Calculated properties

DFT-PBEsol predicts that CoAu3AgCd3 [P4mm] (-0.8% uniaxial strain along [001]) has a DOS within ~0.2 eV of EF of 0.561 states/eV per atom, a spin polarisation in the vicinity of the Fermi level of -49.12 % and a maximum site-projected spin moment of 1.520 μ_B. DFT-r2SCAN predicts that Nb2CSi [Pmmn] (at 3 GPa) has a DOS within ~0.2 eV of EF of 0.540 states/eV per atom. PW91 gives RhPtAl2 [P4/mmm] (-2.25% biaxial strain in the (001) plane) a DOS within ~0.2 eV of EF of 0.553 states/eV per atom, an average vF of 4.648 10⁵ m/s, an E_strained − E_unstrained of 9.469 meV per atom and an average in-plane stress (tensile positive) of -0.725 GPa. DFT-PBE gives fcc Al (+2% biaxial strain in the (001) plane, other dimensions held) a DOS within ~0.2 eV of EF of 0.395 states/eV per atom, an average vF of 15.17 10⁵ m/s and an average in-plane stress (tensile positive) of 3.374 GPa. DFT-PBE predicts that a sheet of Ti2Sn2MoSe10 has a DOS within ~0.2 eV of EF of 0.494 states/eV per atom. DFT-PBEsol predicts that CaCd4La [F-43m] has a DOS within ~0.2 eV of EF of 0.497 states/eV per atom. rVV10 predicts that RuNbS4 [P-6m2] has a DOS within ~0.2 eV of EF of 0.798 states/eV per atom, a shear modulus (VRH average) of 22.16 GPa, an E_VRH of 58.72 GPa, a c11 of 153.5 GPa, a c12 of 72.11 GPa and a c13 of 12.09 GPa. DFT-PBEsol predicts that Pb3SnO [Pm-3m] (on the lattice of Ca3SnO) (remark: doubtful) has a DOS within ~0.2 eV of EF of 0.298 states/eV per atom. DFT (LDA) gives Hf2Ti2VN5 [R3m] a DOS within ~0.2 eV of EF of 0.427 states/eV per atom. DFT-r2SCAN predicts that BaSrRu2O6 [Imm2] (+2% biaxial strain in the (001) plane) has a DOS within ~0.2 eV of EF of 0.224 states/eV per atom, a spin polarisation in the vicinity of the Fermi level of -91.44 % and a maximum site-projected spin moment of 1.091 μ_B. DFT-PBEsol predicts that CaPd2P2 [I4/mmm] has a DOS within ~0.2 eV of EF of 0.361 states/eV per atom. DFT-PBEsol predicts that SnGe [P63/mmc] has a DOS within ~0.2 eV of EF of 0.488 states/eV per atom, an average vF of 10.09 10⁵ m/s and an E − E(I-4m2) of 42.33 meV per atom. DFT-r2SCAN gives Sn2Si3 [Imm2] (remark: doubtful) a DOS within ~0.2 eV of EF of 0.051 states/eV per atom. DFT-PBEsol predicts that TaNbC2 [P-6m2] has a DOS within ~0.2 eV of EF of 0.437 states/eV per atom and an average vF of 6.072 10⁵ m/s. r2SCAN+rVV10 predicts that Re2AgZn [P4/mmm] has a DOS within ~0.2 eV of EF of 0.718 states/eV per atom and an average vF of 5.478 10⁵ m/s. PBE+D3(BJ) predicts that hcp Ag (started as hcp) has a DOS within ~0.2 eV of EF of 0.284 states/eV per atom and an average vF of 12.97 10⁵ m/s. DFT-r2SCAN gives NaPt2 [Fd-3m] (on the lattice of CaPt2) a DOS within ~0.2 eV of EF of 0.397 states/eV per atom. DFT (LDA) predicts that Ti3Nb2C2N3 [Imm2] (-0.75% biaxial strain in the (001) plane) has a DOS within ~0.2 eV of EF of 0.409 states/eV per atom. optB88-vdW predicts that Ti3Co3Ge2Si [P-6] has a DOS within ~0.2 eV of EF of 0.806 states/eV per atom. DFT-r2SCAN gives Pt2Cu3 [I4/mmm] a DOS within ~0.2 eV of EF of 0.559 states/eV per atom. DFT-PBE gives RuIr [Pm-3m] (remark: doubtful) a DOS within ~0.2 eV of EF of 1.506 states/eV per atom, an average vF of 4.184 10⁵ m/s, a spin polarisation in the vicinity of the Fermi level of -9.73 % and a maximum site-projected spin moment of 0.915 μ_B. DFT (LDA) gives Au7Cu [C2/m] (+2% biaxial strain in the (100) plane) (remark: doubtful: the k-mesh, or the interpolation on it, may be too coarse) a DOS within ~0.2 eV of EF of 0.261 states/eV per atom. DFT-PBE predicts that CoCrSi2 [P21] has a DOS within ~0.2 eV of EF of 0.734 states/eV per atom, a spin polarisation in the vicinity of the Fermi level of -16.42 % and a maximum site-projected spin moment of 0.443 μ_B. rSCAN gives YGaN2 [P4/mmm] (at 3 GPa) (remark: doubtful) a DOS within ~0.2 eV of EF of 0.095 states/eV per atom. rev-vdW-DF2 gives CaF2-type CoSi2 (+1.6% biaxial strain in the (001) plane) a DOS within ~0.2 eV of EF of 0.360 states/eV per atom, an average vF of 7.132 10⁵ m/s, an E_strained − E_unstrained of 4.284 meV per atom and an average in-plane stress (tensile positive) of 3.333 GPa. DFT-PBE predicts that a sheet of VCl3 (+2.4% biaxial strain in its plane) has a DOS within ~0.2 eV of EF of 0.683 states/eV per atom, a spin polarisation in the vicinity of the Fermi level of 100 %, a maximum site-projected spin moment of 1.924 μ_B, an E_strained − E_unstrained of 3.454 meV per atom and a mean in-plane 2D stress (positive = tensile) of 0.868 N/m. rev-vdW-DF2 predicts that Ti4MoC5 [R-3m] (+1.5% uniaxial strain along [0001]) has a DOS within ~0.2 eV of EF of 0.243 states/eV per atom. DFT-PBEsol gives WTiO4 [Cmmm] a DOS within ~0.2 eV of EF of 0.621 states/eV per atom. DFT (LDA) predicts that VReS3Se [P3m1] has a DOS within ~0.2 eV of EF of 0.956 states/eV per atom and a maximum site-projected spin moment of 0.052 μ_B. DFT-PBEsol predicts that HfTi2N3 [P-3m1] (-0.8% biaxial strain in the (11-20) plane) (remark: doubtful: the k-mesh, or the interpolation on it, may be too coarse) has a DOS within ~0.2 eV of EF of 0.346 states/eV per atom. DFT-PBEsol predicts that Co7Ir3 [P3m1] has a DOS within ~0.2 eV of EF of 1.113 states/eV per atom, a spin polarisation in the vicinity of the Fermi level of -17.31 % and a maximum site-projected spin moment of 1.846 μ_B. DFT-PBE predicts that InBi [P63mc] (remark: doubtful) has a DOS within ~0.2 eV of EF of 0.058 states/eV per atom.